Computed values

r2SCAN+SOC gives Ca₄PAsBr₂ in #10 an E_form of -1.8 eV per atom. PBEsol predicts that SnHgS in #156 has a c44 of 15.89 GPa, a ν_VRH of 0.316, a polycrystalline longitudinal sound velocity of 2.254 km s⁻¹, a transverse acoustic velocity vT in polycrystalline form of 1.168 km s⁻¹ and a θD^el of 133.7 K. HSE06 gives CsH₂N in #8 (biaxial ε∥ = +1%, (100) plane) a theoretical energy gap of 3.1 eV. HISS gives HfCo₂Si₂ in #139 a wavenumber of the lowest-lying optical phonon at the Brillouin zone centre (negative if imaginary) of 145.4 1/cm. HSE06 predicts that BaCdPt2In in F222 has a D(E) averaged from about 0.2 eV below to about 0.2 eV above EF of 0.396 states/eV per atom. r²SCAN predicts that Zr2MgIn in Cmmm has an E_form of -0.2 eV per atom. optPBE-vdW gives Al₆Rh₄NbTa in #139 an E_form of -0.8 eV per atom. HSE06 gives Zn₂Mg₂S₃Te in #160 (biaxial ε∥ = +1.5%, (0001) plane) a volume per atom of 24 Å^3/atom.